Computed values

With LDA, we obtain for RbLiHgSe₂ [I4̄m2] a C13 of 24.71 GPa, a C33 of 52.74 GPa, a C44 of 16.70 GPa, a polycrystalline Poisson's ratio ν (Hill average) of 0.288, a polycrystalline longitudinal elastic wave velocity vl of 3.159 km s⁻¹ and a polycrystalline shear wave velocity of 1.725 km s⁻¹.
With PBEsol, we obtain for Sn₂Pb₂SeTe₃ [Cmmm] (under 1 GPa) a calculated energy band gap of 0.0 eV.
Calculations on Ta₈NiC₄S₈ [R3̄m] with PBEsol yield a unit-cell parameter a of 6.524 Å, a lattice constant c of 25.09 Å, a density of 9.754 g/cc, a ⟨dNN⟩ of 2.282 Å, a shortest bond length from S to its first coordination sphere of 2.349 Å and a longest S bond length in the first coordination shell of 2.516 Å.
Calculations on double perovskite Ba2MnWO6 [Fm-3m] with HSE06 (remark: not the ground state) yield a net spin moment of 0.5 μ_B/atom.
Calculations on HfVSi [P6̄2m] with optPBE-vdW yield a cell volume per atom of 16 Å3/atom.
Calculations on Ca₂GeS₄ [P2₁/m] (in the unit cell of Sr₂GeS₄) with LDA yield a calculated smallest direct gap of 1.993 eV.
Calculations on RuAl2 [I4/mmm] with PBEsol yield a cell volume per atom of 14 Å3/atom.
Calculations on Mo16AgAu [C2/m] (+1.6% uniaxial strain along [100]) with PET-MAD-S 1.6 (machine-learned potential) yield an energy difference ΔE with respect to the unstrained lattice of 2.447 meV/atom and a uniaxial tensile stress (negative in compression) of 3.133 GPa.
Calculations on Li₂MoO₄ [Fd3̄m] with PET-OMAD-S (machine-learned potential) yield a polycrystalline longitudinal elastic wave velocity vl of 5.972 km s⁻¹, a polycrystalline shear wave velocity of 3.376 km s⁻¹ and a Debye temperature from elastic constants of 509.6 K.
With PBEsol, we obtain for La₂Pt₈NiPd [P6/mmm] ((101̄0) biaxial strain, ε = +2%) an average DOS within approximately ±0.4 eV of the Fermi level of 0.742 states/eV per atom, an energy difference ΔE with respect to the unstrained lattice of 13.58 meV/atom and a mean biaxial stress (tension positive) of 5.840 GPa.
Calculations on Cs₈SeSTe₂ [P2/m] with HSE06 yield a density of 3.676 g/cc, a ⟨dNN⟩ of 3.642 Å, a unit-cell parameter a of 10.59 Å, a b lattice parameter of 6.111 Å, a lattice constant c of 10.59 Å and an angle β between the conventional lattice vectors a and c of 109.5 degrees.
With rSCAN, we obtain for Cu2SiSe3 [Cm] (Cm order with 50% unlike pairs) (remark: doubtful: it includes the strain energy of another functional's geometry) an enthalpy of formation of -0.3 eV per atom.
Calculations on SrAuBi [P6₃/mmc] with PBEsol yield an incompressibility of 48 GPa.
With PET-MAD-S 1.6+D3(BJ) (machine-learned potential), we obtain for BaGe₇P₁₀ [P1] an incompressibility of 48 GPa.
With MEAM (force field), we obtain for α-TiPt ((100) biaxial strain, ε = +1%) an energy difference ΔE with respect to the unstrained lattice of 3.294 meV/atom and a mean biaxial stress (tension positive) of 3.263 GPa.
With MACE-MPA-0 (machine-learned potential), we obtain for VTaMnGe [F-43m] a softest optical mode frequency at q = 0 (negative if unstable) of 127.2 1/cm.
With r2SCAN, we obtain for MoCuAl₂ [P4/mmm] ((100) biaxial strain, ε = -2.4%) an average DOS within approximately ±0.2 eV of the Fermi level of 0.575 states/eV per atom, an avg. Fermi velocity vF of 3.766 10⁵ m/s, an energy difference ΔE with respect to the unstrained lattice of 10.83 meV/atom and a mean biaxial stress (tension positive) of -5.814 GPa.
Calculations on Zn₄MnSe₄Te [I4̄] with PBEsol yield an enthalpy of formation of -0.5 eV per atom.
With HSE06, we obtain for PtInPb [P4/nmm] a cell volume per atom of 24 Å3/atom.
With r2SCAN, we obtain for Sr₃Ge₂O₇ [I4/mmm] (uniaxial [110] strain of +1.5%) a unit-cell parameter a of 3.856 Å, a lattice constant c of 19.88 Å, a density of 5.843 g/cc, a ⟨dNN⟩ of 2.071 Å, a shortest bond length from O to its first coordination sphere of 1.883 Å and a longest O bond length in the first coordination shell of 1.928 Å.
Calculations on Hf₄InGa [Cmmm] with PBEsol yield an enthalpy of formation of -0.2 eV per atom.
Calculations on MnNi2In3 [P4/mmm] (at 3 GPa) with PBEsol yield an average DOS within approximately ±0.4 eV of the Fermi level of 0.536 states/eV per atom and a largest on-site spin moment of 3.106 Bohr magnetons.
Calculations on Cu₅Ag₅Sn₂ [Pmmm] with SevenNet-0 (machine-learned potential) yield a softest optical mode frequency at q = 0 (negative if unstable) of 40.06 1/cm.
Calculations on Fe2Pt [P-3m1] (at 20 GPa) with PET-OMat-S (machine-learned potential) yield a cell volume per atom of 12 Å3/atom.
Calculations on RuPt₂AgCu₄ [R3̄m] ((112̄0) biaxial strain, ε = +0.5%) with PET-OMat-S (machine-learned potential) yield an energy difference ΔE with respect to the unstrained lattice of 0.603 meV/atom and a mean biaxial stress (tension positive) of 1.394 GPa.
With PBEsol, we obtain for Au2TiF6 [P-31m] (remark: doubtful) a cell volume per atom of 14 Å3/atom.
Calculations on Hf₃Sc₃CoSb₂ [P6̄2m] with PET-OMat-S (machine-learned potential) yield a cell volume per atom of 21 Å3/atom.
With WC, we obtain for CoCuAl₂ [I4/mmm] an average DOS within approximately ±0.2 eV of the Fermi level of 0.478 states/eV per atom.
Calculations on NbV₄Rh [F4̄3m] (uniaxial [001] strain of -3%) with HSE06 yield a cell volume per atom of 14 Å3/atom.
Calculations on La₃Ag₂NiGa₂Sn [Cm] with r2SCAN yield a cell volume per atom of 23 Å3/atom.
Calculations on Eu₃ScPt₄ [P4/mmm] with PBEsol yield a C13 of 78.51 GPa, a C33 of 149.8 GPa, a C44 of 35.07 GPa, a largest on-site spin moment of 6.676 Bohr magnetons, a polycrystalline Poisson's ratio ν (Hill average) of 0.350 and a polycrystalline longitudinal elastic wave velocity vl of 3.325 km s⁻¹.
Calculations on SrCrMoO₆ [Cm] with PBEsol yield a cell volume per atom of 17 Å3/atom.